Q: What does r²SCAN ΔSCF on r²SCAN+rVV10 geometries give for an O atom (bonded to C and Si, and to Ti of the surface) of intact adsorbed SiMe3(OEt) on clean (100) surface of TiN (coverage 0.86 per nm²) (remark: not checked against measurements)?
A: The initial-state part of the O 1s shift (relative to O bonded to C and Si in gaseous SiMe3(OEt), after adding the adsorbate-free surface's work function) is 1.39 eV.

Task: estimate the ωB97M-V/SMD//B3LYP-D4 result for the first intermediate in the aqueous cleavage of the Si-Si bond of Si(OH)-Si across the dimer of a nine-atom cage cut from Si(100) and capped with H (a cluster model of silicon) by HF (3 further explicit waters, etchant at 1 mol/L, associative path; at this point: adduct).
Answer: bond order (Wiberg) of the Si–Si linkage to the departing fragment 0.89, partial charge on the central Si from IAO population analysis 0.78 e, intrinsic atomic orbital (IAO) charge of the departing silicon -0.03 e and Wiberg bond order of the new Si–F bond 0.32

Task: estimate the HSE06-D3(BJ)//r²SCAN+rVV10 with a ωB97M-V cluster correction result for the etch step (*Si)2(*SiH)SiCl + Cl2(g) → (*Si)2SiCl2 + *SiHCl (Cl2 breaking the Si-Si dimer bond) on Si(100)-(2×1), with one H on each dimer atom (1.18 nm² cell) (remark: not checked against measurements).
Answer: initial-state adsorption energy E_ads (negative values indicate binding) -0.28 eV and reaction energy from the separated reactants to the product -3.55 eV

Q: What does HSE06 ΔSCF give for the mean line of the regular Al atoms inside the amorphous Al2O3 in a stack of a-Al2O3/bixbyite In2O3(001) (remark: one small model of the interface)?
A: The core-level Al 2p binding energy (from the valence band maximum of bixbyite In2O3, calibrated to one measured line) is 71.86 eV.